Computed values

According to r²SCAN+rVV10, LiAgAl2S4 (P21) has a magnetization M of 0.0 μB per atom.
According to r2SCAN, Ti2MnFeCo4 (#99) has a magnetization M of 1.4 μB per atom.
According to r2SCAN, CoZr2NbS6 (#182) has a magnetization M of 0.0 μB per atom.
According to r2SCAN, TiNbMn2Co4 (R-3m) has a magnetization M of 1.4 μB per atom.
According to HSEsol, MgInPTe (#31) has a magnetization M of 0.0 μB per atom.
According to r2SCAN, BaCoRuH6 (#9) has a magnetization M of 0.0 μB per atom.
At the r²SCAN+U level, V2(PO4)3 (#5) (remark: the magnetic order is undecided) shows a magnetization M of 0.1 μB per atom.
According to r2SCAN, Li2Pt3Cu (#194) has a magnetization M of 0.0 μB per atom.
At the r²SCANh level, Ra2AlNbO6 (Fm-3m) shows a magnetization M of 0.0 μB per atom.
According to r²SCAN+rVV10, BiTeI (#12) has a magnetization M of 0.0 μB per atom.
At the r²SCAN+rVV10 level, NaHoF4 (#123) (remark: 4f moments left out) shows a magnetization M of 0.0 μB per atom.
At the r2SCAN level, ZnTeO3 (#62) shows a magnetization M of 0.0 μB per atom.
According to PBE, KIr4B4 (P42/n) has a magnetization M of 0.0 μB per atom.
According to r2SCAN, K2CoO2 (#62) has a magnetization M of 0.0 μB per atom.
According to PBE, PtSbTe (P213) has a magnetization M of 0.0 μB per atom.
At the r2SCAN level, Rb7V2F11 (#139) shows a magnetization M of 0.0 μB per atom.
At the r²SCAN+rVV10 level, Y3SbSe6 (Pm) shows a magnetization M of 0.0 μB per atom.
At the r2SCAN level, KPb2O4 (#10) shows a magnetization M of 0.0 μB per atom.
At the PBE level, HoAu (Pm-3m) (remark: 4f moments left out) shows a magnetization M of 0.0 μB per atom.
At the r2SCAN level, FePd5Si (#123) (remark: the magnetic order is undecided) shows a magnetization M of 0.6 μB per atom.
According to PBEsol, Cs2NaGaF6 (#225) has a magnetization M of 0.0 μB per atom.
At the r2SCAN level, Hf3Ta2Ir3C (#193) shows a magnetization M of 0.0 μB per atom.
According to PBE, K2NaMoF6 (#87) has a magnetization M of 0.3 μB per atom.
According to HSE06, Cu3TaTe4 (P-43m) has a magnetization M of 0.0 μB per atom.